Calculated properties

When the reaction SiMe3(NMe2) → C5H14NSi* + H* (by C-H scission, on the surface's metal atoms; SiMe3(NMe2) = (dimethylamino)trimethylsilane) on (110)-oriented Mo with a (2×1) superstructure of O in threefold hollows (one O per two surface Mo atoms) (1.12 nm² supercell) is calculated with optB88-vdW//r2SCAN+rVV10 (remark: r2SCAN+rVV10 missed its lab check on barriers), the E<sub>TS</sub> − E<sub>IS</sub>, with the adsorbed state as initial state (IS) is 0.38 eV and the E<sub>TS</sub> relative to the separated reactants is -0.52 eV.
When the band of the rock of GeH3 bonded to Si (mixed with the motion of the slab's own bonds; 4 modes per cell) at the reacting site after the step Ge2H6(g) → GeH3* + GeH3* (at the two atoms of one dimer (bare Si and bare Si)) on otherwise H-covered Si(001)-2×1 (2.4 nm² cell) is calculated with r2SCAN+rVV10 (remark: not checked against measurements; this method's intensities are noisy on Si and Ge, and weak ones by twofold or more; the product may have lower forms), the integrated IR absorption intensity per cell, polarised along the surface normal is 1.4 km/mol.
When the reaction CH3CHC(O)CHCHCHCH* + O* → CH3CHC(O)CHCHCHC* + OH* on Rh(111) is calculated with RPBE//rev-vdW-DF2, the transition-state energy relative to the separately adsorbed reactants is 1.32 eV.
When P-4m2 Si<sub>3</sub>Ge with 2.5×10²⁰ As atoms/cm³ occupying 0.694% of the Si positions (ordered alloy, periodic array of neutral dopants, site beside 2 Si and 2 Ge, at the undoped r2SCAN lattice, site symmetry mm2, no spin-orbit coupling) is calculated with LAK on r2SCAN geometries (remark: the same calculation in HSE06 missed its lab check; another form is close in energy, and other methods may prefer it), the calculated ΔE<sub>g</sub> (undoped host, same electron density, jellium background) is 0.002 eV.
When the reaction Ni(CH3CH(CH2)CH3)(tmeda)Cl* + H* → Ni(tmeda)Cl* + CH3CH(CH3)CH3* on Al/Ni-terminated NiAl(110) (tmeda: tetramethylethylenediamine) is calculated with RPBE//rev-vdW-DF2 (remark: further bonds break past the saddle), the transition-state energy relative to the separately adsorbed reactants is 0.91 eV.
We ran rev-vdW-DF2//r2SCAN+rVV10 on the reaction OH* + H* → H2O(g) (recombinative desorption) at two neighbouring top atoms (Ga-OH and Ga-H) on GaN(0001) with co-adsorbed H on surrounding sites (H adatoms at 0.75 per surface atom, 1.05 nm² cell) (remark: r2SCAN+rVV10 missed its lab check on barriers) and found that its activation energy E<sub>a</sub> is 1.44 eV, its E<sub>b</sub>,rev referenced to the adsorbed products is 0.06 eV and its overall reaction barrier, maximum energy rise from any state to a subsequent state, including product desorption is 2.59 eV.
When a single Ir-for-Sc substitution 0.2 Å under the mixed Al–Sc termination of Al<sub>3</sub>Sc(111) is calculated with rev-vdW-DF2, the h_Ir above the clean-surface top atomic plane is -0.67 Å, the off-site displacement of Ir is 0.47 Å, the minimum Ir–Al interatomic distance is 2.47 Å, the Bader charge on Ir is -2.99 e and the maximum host-atom displacement is 0.12 Å.
We ran HSE06 ΔSCF on r2SCAN geometries on a gallium–hydrogen defect pair (Ga<sub>Si</sub>–H<sub>i</sub>) in alpha-quartz SiO<sub>2</sub> (charge 0, atom: Ga with 4 O at 1.77 to 1.99 Å, part of the defect) (remark: such values missed their lab check, which had only other elements) and found that its Ga 2p BE shift referenced to the gallium-on-silicon defect with charge -1 is 1.77 eV.
We ran r2SCAN+rVV10 on wurtzite-structure AlN with 16.7% of its cation sites occupied by Lu ((0001) film, +2% biaxial strain, one Al<sub>40</sub>Lu<sub>8</sub>N<sub>48</sub> SQS) (remark: this method missed its lab check) and found that its high-frequency dielectric constant perpendicular to the c axis is 4.67 and its ion-clamped dielectric constant parallel to c is 4.84.
We ran harmonic transition-state theory on rev-vdW-DF2 on scission of surface-bound CoH(PF<sub>3</sub>)<sub>2</sub> into surface-bound CoH(PF<sub>3</sub>) and PF<sub>3</sub> on Co(0001) (remark: this method missed its lab check on barriers; an earlier saddle may be higher; the saddle is mainly another motion than the bond's breaking) and found that its log10 of the forward rate constant in s⁻¹ at 200 °C is 9.1, its log10 of the forward rate constant in s⁻¹ at 300 °C is 9.8 and its log10 of the forward rate constant in s⁻¹ at 400 °C is 10.3.
We ran r2SCAN with HSE06 band edges on an iridium dopant on an aluminum site in CuAu-ordered Ga<sub>0.5</sub>Al<sub>0.5</sub>As (ordered phase of the alloy, optimal growth conditions for incorporation, chemical potentials of -1.11 eV (Ir) and -0.96 eV (Al) relative to their elemental references) (remark: a lower state may be missing; not checked against measurements) and found that its formation energy in the +1 charge state with the Fermi level at the valence band maximum is 2.30 eV, its formation energy in the 0 charge state with the Fermi level at the valence band maximum is 3.07 eV and its formation energy (E<sub>F</sub> = E<sub>g</sub>/2) is 3.07 eV.
When C on Si's site with added H near the interface of HfO2/SiO2 on Si0.75Ge0.25(001) strained to Si (interface 1 (upper (001) face of Si<sub>0.75</sub>Ge<sub>0.25</sub> under SiO<sub>2</sub>), 3.1 Å into Si<sub>0.75</sub>Ge<sub>0.25</sub>) is calculated with HISS (remark: one site in one model; the same calculation in HSE06 missed its lab check), the energy of the 0/-1 transition level relative to the valence-band edge of Si<sub>0.75</sub>Ge<sub>0.25</sub> is 0.99 eV.
When Zn on Ti's site in amorphous TiN (mean over sites) is calculated with r²SCAN (remark: not checked against measurements; a learned potential made the glass; some hops end in hardly any well; only 2 sites gave a value; sites were chosen for an easy hop of the host's atom), the energy barrier for hopping into an adjacent Ti vacancy is 0.20 eV and the ΔE<sub>a</sub> vs Ti self-diffusion, vacancy hop (barrier difference − binding) is -1.30 eV.
We ran r²SCAN on interstitial H near the interface of amorphous SiO2 on amorphous InGaZnO4 (model 2) (5.0 Å into the amorphous InGaZnO4 from interface 1, bonded to 1 O at charge +1, bonded to 2 In at charge -1) (remark: one site in one model; shallow levels aren't counted) and found that its equilibrium charge state over the entire bandgap of amorphous InGaZnO<sub>4</sub> is 1 e.
We ran ωB97M-V//PBE0-D3(BJ) on the gas-phase reaction GaH2(NMe2) → GaH3 + MeN=CH2 (remark: not checked against measurements) and found that its enthalpy change of the reaction at 298 K is 144.2 kJ/mol, its reaction free energy at 298 K and 1 bar is 98 kJ/mol, its reaction free energy at 500 K and 1 bar is 67 kJ/mol and its reaction free energy at 700 K and 1 bar is 37 kJ/mol.
When H⁺ release from [Bi(H<sub>2</sub>PO<sub>4</sub>)(H<sub>2</sub>O)<sub>7</sub>]²⁺ yielding [Bi(H<sub>2</sub>PO<sub>4</sub>)(OH)(H<sub>2</sub>O)<sub>4</sub>]⁺ + 2 H<sub>2</sub>O in water (ligand, in any protonation state: phosphate) is calculated with ωB97M-V/SMD//B3LYP-D4 with 12 explicit outer waters (remark: this method missed its lab check; the method's mean absolute error on like measurements is 1.6 log units), the acid dissociation constant (pKa) at 25 °C is 3.2 and the standard reaction free energy ΔG° at 25 °C is 18.4 kJ/mol.
When the dissociative attachment of a free electron to SeO<sub>2</sub>F (gas phase, products SeO<sub>2</sub>⁻ and F) is calculated with ωB97M-V//ωB97X-D3(BJ) (remark: not checked against measurements), the thermodynamic threshold energy at 0 K is -0.14 eV.
We ran rev-vdW-DF2//r2SCAN+rVV10 on the reaction F* + BF2* → BF3 (ligand's removal by a reducing agent's fragment; following BF3 → BF2* + F*; the grafted B is bonded to two W of the surface) on W(110) clean surface (1.13 nm² surface cell) (remark: not checked against measurements) and found that its activation energy E<sub>a</sub> is 0.22 eV and its E<sub>b</sub>,rev referenced to the adsorbed products is 0.32 eV.
We ran LAK ΔSCF on r2SCAN geometries on an O atom (neighbours Ga at 1.91 Å (which has 4 O), Zn at 2.08 Å (5 O), In at 2.16 Å (6 O), In at 2.16 Å (5 O)) in InGaZnO<sub>4</sub> in a low-density amorphous state at 5.24 g/cm³ (defect-free, melt-quenched sample 6) (remark: not checked against measurements; a learned potential made the glass) and found that its XPS chemical shift ΔE<sub>b</sub> of the O 1s level relative to its mean in the defect-free film is 0.07 eV.
When the gas-phase dissociation Ca(allyl) → Ca + allyl is calculated with PBE0-D3(BJ)//ωB97X-D3(BJ) (remark: not checked against measurements), the BDE at 0 K is 1.64 eV.
We ran r2SCAN-D4//ωB97X-D3(BJ) on the gas-phase dissociation WOCl4(SMe2) → WCl4(SMe2) + O (remark: not checked against measurements) and found that its BDE at 0 K is 5.99 eV.
We ran PBEsol on HSE06 geometries on a nitrogen interstitial defect in 4H-SiC [P6<sub>3</sub>mc] (4H polytype, charge 0, spin 1/2, about Cs symmetry, nucleus: C with 4 Si at 1.85 to 1.90 Å, 2.78 Å from the atom with the most spin, mean of 4 alike) and found that its carbon-13 contact hyperfine coupling is 15.7 MHz, its axial component b of the carbon-13 hyperfine tensor (A∥ = a + 2b) is 2.91 MHz and its Voronoi spin population of the atom is 0.028 electrons.
We ran collision-limit rate theory on PW6B95-D3(BJ)//ωB97X-D3(BJ) on the gas-phase ligand-exchange reaction CoCl<sub>2</sub> + BH<sub>3</sub> → CoHCl + BH<sub>2</sub>Cl (remark: not checked against measurements; no saddle was found, and the real rate may be far lower) and found that its upper bound on log10(k<sub>∞</sub>/cm³ molecule⁻¹ s⁻¹) at 100 °C is -16.1, its upper bound on log10(k<sub>∞</sub>/cm³ molecule⁻¹ s⁻¹) at 200 °C is -14.3, its upper bound on log10(k<sub>∞</sub>/cm³ molecule⁻¹ s⁻¹) at 300 °C is -13.2 and its upper bound on log10(k<sub>∞</sub>/cm³ molecule⁻¹ s⁻¹) at 400 °C is -12.3.
When the gas-phase reaction Zr(SiH3)Cl3 → Zr(SiH3)Cl2 + Cl is calculated with a collision-limit estimate on CCSD(T)//PBE0-D3(BJ) (remark: not checked against measurements), the log10 of an upper bound on the high-pressure rate constant in s⁻¹ at 200 °C is -36.8, the log10 of an upper bound on the high-pressure rate constant in s⁻¹ at 300 °C is -27.3 and the log10 of an upper bound on the high-pressure rate constant in s⁻¹ at 400 °C is -20.6.
When an O-vacancy defect near the Al<sub>2</sub>O<sub>3</sub>–4H-SiC(0001) interface (2.9 Å into the amorphous Al2O3 from interface 1, the Si face, (0001), of 4H-SiC against Al2O3, at a site bonded to 3 Al, Fermi level at the VBM of 4H-SiC, against O2 molecules) is calculated with HSE06 (remark: one site in one model; includes a wider rearrangement of the stack; not converged with the cell's size; a lower structure may be missing; not checked against measurements), the ΔH<sub>f</sub> (q = +2) is 2.54 eV.
When Si-terminated HfSi(210) (lattice constants b < c < a) with adsorbed CCHC is calculated with optB88-vdW//rev-vdW-DF2 (remark: the same calculation in rev-vdW-DF2 missed its lab check), the formation energy with CH<sub>4</sub>(g) and H<sub>2</sub>(g) as reference states is 4.06 eV.
When the aqueous Sc(OH)F(H<sub>2</sub>O)-OSc(OH)<sub>2</sub>(H<sub>2</sub>O) + HCl reaction (Sc–O cleavage, Sc<sub>2</sub>O<sub>3</sub> cluster model) (route starting with metal binding of the new group, in 1 M pre-associated etchant with 3 extra explicit solvent waters) is calculated with ωB97M-V/C-PCM//B3LYP-D4 (remark: this method missed its lab check; the vibrations don't confirm a saddle; includes the metal's uptake of water; the metal may hold too few waters; forms with a further bridge, which can be much lower, were left out), the free energy of the Sc–Cl bond-forming transition state TS1 relative to the isolated reactants at 25 °C is -111.4 kJ/mol.
We ran transition-state theory on r2SCAN+rVV10 on one N2 molecule in hydrogenated amorphous silicon carbide (a-SiC:H, 42 at.% H, Si<sub>40</sub>C<sub>44</sub>H<sub>60</sub> cell) (at the bottleneck of one cell, in a ring of 12 Si and 12 C atoms, centered 1.37 Å from the nearest atom of the unperturbed glass, shortest contact N–H 2.19 Å) (remark: not checked against measurements; the glass is a bond-switching model; uncertain by an order of magnitude or more; a real film may be far more permeable) and found that its base-10 logarithm of the gas permeability of that cell in mol/(m·s·Pa) at 25 °C in the dilute limit is -53.2, its base-10 logarithm of the gas permeability of that cell in mol/(m·s·Pa) at 200 °C in the dilute limit is -39.2 and its base-10 logarithm of the gas permeability of that cell in mol/(m·s·Pa) at 400 °C in the dilute limit is -32.1.
When a surface Ru atom (bonded to 6 Al and 4 Ru, and to S of the adsorbate; 0.1 Å above the adsorbate-free surface's top heavy atom; one of 2 alike) beside intact adsorbed SO2 on pristine RuAl(110) (θ = 1.00 nm⁻²) is calculated with r2SCAN on r2SCAN+rVV10 geometries, the ground-state q<sub>Bader</sub>(Ru) is -1.36 e and the Bader charge of Ru with the core hole (hole charge included) is -1.31 e.
We ran r2SCAN+rVV10 on a cluster of 2 Ni atoms on the clean β-Si<sub>3</sub>N<sub>4</sub>(0001) surface (most stable configuration found, no reaction with the surface) (remark: this method missed its lab check; the surface is metastable, as it has a lower form) and found that its −E<sub>form</sub> per atom of the adsorbed cluster, relative to isolated adatoms (positive = stable) is 0.03 eV, its E<sub>detach</sub> (one atom to an isolated adatom) is 0.05 eV, its ΔE per atom relative to bulk metal is 0.36 eV and its per-atom atomization energy of the supported cluster, to free atoms and the bare surface is 4.49 eV.
We ran transition-state theory on r2SCAN+rVV10 on trichloro(cyclopentadienyl)hafnium adsorbed on a full inhibitor layer of acetylacetone (enol) (bound by Hacac → C5H7O2* + ½ H2; 2.5 per nm²), less one molecule per cell, on bare Ru(0001) (1.57 nm² cell) (remark: not checked against measurements; with estimated vibrations) and found that its E<sub>a</sub>(molecular desorption, 250 °C) in the Arrhenius rate law is 1.34 eV, its log₁₀ of the Arrhenius prefactor for desorption of the intact molecule, in s⁻¹, at 250 °C is 19.1, its 150 °C rate constant for desorption as the intact molecule, as log10(k/s⁻¹) is 3.2, its 250 °C rate constant for desorption as the intact molecule, as log10(k/s⁻¹) is 6.2 and its 350 °C rate constant for desorption as the intact molecule, as log10(k/s⁻¹) is 8.3.
When Si on N's site in YAl3N4 [Cm] (an ordered alloy, on the 2a site with 4 Al neighbours at a mean 2.02 Å) is calculated with r²SCAN (remark: a lower state may be missing), the number of unpaired spins in charge state +5 is 0.0, the number of unpaired spins in charge state +4 is 1, the number of unpaired spins in charge state +3 is 0.0, the number of unpaired spins in charge state +2 is 1, the number of unpaired spins in charge state +1 is 0.0 and the number of unpaired spins in charge state 0 is 1.